First-principles data

Crystal & Symmetry & System & Theory & Remark & Result \\
\hline
MnAgIn2Se4 & I-42m & Sb substituting for Se, 1 in 16 & MACE-MPA-0 (machine-learned potential) & - & substitution energy 0.8 eV \\
tetragonal GdNi₂O₄ & I4₁/a & - & PBEsol+DMFT & - & largest lasting moment of a d shell in the paramagnet 0.551 μB; largest instantaneous moment of a d shell 1.247 μB \\
rhombohedral MgCu₅ & R32 & (101̄0) slab, t_film = 3.9 Å & HSE & - & work function 3.8 eV \\
HfZrRu2Co8 & P-4m2 & - & mBEEF & - & magnetic moment 1.2 μB/atom \\
orthorhombic InGaSe₂ & Pmma & thallium dopant on an indium site (Tl_{In}), 1 out of 8 & MACE-MPA-0+D3(BJ) (machine-learned potential) & - & substitution energy 0.7 eV \\
orthorhombic MgRh₃In₂ & Cmmm & (010) slab, t_film = 6.7 Å & PET-OMAD-S (machine-learned potential) & - & surface energy 1.5 J/m2 \\
monoclinic CsInBr₂ & C2/c & (001) slab, t_film = 16.7 Å & mTASK & - & calculated band gap 4.3 eV \\
hexagonal Ti₄InC₂P & P6̄m2 & (112̄0) slab, t_film = 6.2 Å & HSE & - & density of states within about 0.2 eV of the Fermi level 0.439 states/eV per atom \\
tetragonal Ba₂NiN₂ & I4/mmm & - & N12-SX & - & calculated band gap 1.5 eV \\
CaAlSiO4F & C2/c & In substituting for Si, 1 in 4 & HSE & - & calculated widest gap near the Fermi level 4.322 eV; calculated gap between filled and empty levels 1.613 eV; net spin moment of the cell 1 μB; largest spin moment on one atom 0.443 μB \\
orthorhombic GaAlNP & Pmc2₁ & sulfur dopant on a nitrogen site (S_{N}), 1 out of 8 & r²SCAN & doubtful & substitution energy 0.5 eV \\
orthorhombic Pd₄Au & Immm & (001) slab, t_film = 13.9 Å & GGA-PBEsol & - & calculated band gap 0.0 eV \\
tetragonal Zr₂Sn & P4/nmm & (100) slab, t_film = 8.1 Å & HSE & - & density of states within about 0.2 eV of the Fermi level 0.962 states/eV per atom \\
tetragonal La₂AgCu₃As₄ & P4̄m2 & neutral lanthanum vacancy (V_{La}), supercell size: 30 atoms & HSEsol & - & density of states within about 0.4 eV of the Fermi level 0.209 states/eV per atom \\
monoclinic Mn₂GeBr₆ & C2/m & chromium dopant on a manganese site (Cr_{Mn}), 1 out of 8 & r2SCAN+rVV10 & - & net spin moment of the cell 39 μB; largest spin moment on one atom 4.608 μB \\
rhombohedral InAl₃P₃Sb & R3m & neutral aluminum vacancy (V_{Al}) (next to 1 P and 3 Sb), 32-atom cell, μ_i = μ_i(pure element) & r2SCAN+rVV10 & doubtful & formation energy 2.5 eV \\